Simulation summary

We ran r2SCAN + SOC on MoSi2-type Zr2Pd (space group I4/mmm) (after r2SCAN structural relaxation) and found that its average Fermi velocity is 5.43 ×10⁵ m/s.
When YCuSi (space group P63/mmc) (r2SCAN structure) is calculated with GGA-PBEsol, the average Fermi velocity is 4.37 ×10⁵ m/s.
We ran HSE06 on SrPd2As2 (space group I4/mmm) (after r2SCAN structural relaxation) and found that its average Fermi velocity is 8.28 ×10⁵ m/s.
We ran GGA-PBEsol on CaCu5-type SrCu5 (space group P6/mmm) (after r2SCAN structural relaxation) and found that its average Fermi velocity is 7.05 ×10⁵ m/s.
We ran r²SCAN on LuCuSn (space group P63mc) (after r2SCAN structural relaxation) and found that its average Fermi velocity is 6.47 ×10⁵ m/s.
We ran HSE06 on Cr3Si-type Nb3Os (after r2SCAN structural relaxation) and found that its average Fermi velocity is 5.99 ×10⁵ m/s.
We ran LAK on TaNiP (space group Pnma) (r2SCAN structure, axes b < a < c) and found that its average Fermi velocity is 4.87 ×10⁵ m/s.
When Cu2TiAl (space group Fm-3m) (r2SCAN structure) is calculated with r²SCAN, the average Fermi velocity is 5.51 ×10⁵ m/s.
We ran LAK on beta-calcium digermanide (after r2SCAN structural relaxation) and found that its average Fermi velocity is 4.62 ×10⁵ m/s.
When Nb3Al2C (space group P4132) (after r2SCAN structural relaxation) is calculated with r2SCAN + SOC, the average Fermi velocity is 3.05 ×10⁵ m/s.
When Y3Cu4Si4 (space group Immm) (r2SCAN-relaxed structure, a < b < c) is calculated with r²SCAN, the average Fermi velocity is 6.07 ×10⁵ m/s.
We ran r2SCAN + SOC on Re3N (space group P-6m2) (after r2SCAN structural relaxation) and found that its average Fermi velocity is 6.48 ×10⁵ m/s.
We ran HSE06 on Hf3Nb2Ga3 (space group P63/mcm) (after r2SCAN structural relaxation) and found that its average Fermi velocity is 4.73 ×10⁵ m/s.
When Hf2Pt3 (space group I4/mmm) (r2SCAN structure) is calculated with r²SCAN (remark: the lattice has imaginary phonons at 295 K in one or more functionals), the average Fermi velocity is 6.48 ×10⁵ m/s.
When TaGa3 (space group I4/mmm) (r2SCAN structure) is calculated with HSE06, the average Fermi velocity is 6.24 ×10⁵ m/s.
When D0c Pt3Al (after r2SCAN structural relaxation) is calculated with r²SCAN (remark: the lattice has imaginary phonons at 295 K in one or more functionals), the average Fermi velocity is 4.99 ×10⁵ m/s.
We ran r²SCAN on LaCuAl3 (space group I4mm) (after r2SCAN structural relaxation) and found that its average Fermi velocity is 7.74 ×10⁵ m/s.
We ran GGA-PBEsol on TaPt3 (space group Pmmn) (r2SCAN-optimized geometry with lattice parameters a < c < b) and found that its average Fermi velocity is 4.17 ×10⁵ m/s.
We ran GGA-PBEsol on LuAgSn (space group P-62m) (r2SCAN structure) and found that its average Fermi velocity is 4.80 ×10⁵ m/s.
We ran GGA-PBEsol on Ti3Rh5 (space group Pbam) (at the r2SCAN equilibrium geometry, lattice constants ordered c < a < b) and found that its average Fermi velocity is 3.45 ×10⁵ m/s.
We ran LAK on Nb2B3 (space group Cmcm) (at the r2SCAN equilibrium geometry, lattice constants ordered c < a < b) and found that its average Fermi velocity is 7.11 ×10⁵ m/s.
We ran r2SCAN + SOC on LiPdH (space group P4/mmm) (after r2SCAN structural relaxation) and found that its average Fermi velocity is 10.3 ×10⁵ m/s.
We ran r2SCAN + SOC on CrB-type SrGe (space group Cmcm) (r2SCAN structure, axes c < a < b) and found that its average Fermi velocity is 5.67 ×10⁵ m/s.
We ran r²SCAN on Re3As7 (space group Im-3m) (r2SCAN structure) and found that its average Fermi velocity is 1.96 ×10⁵ m/s.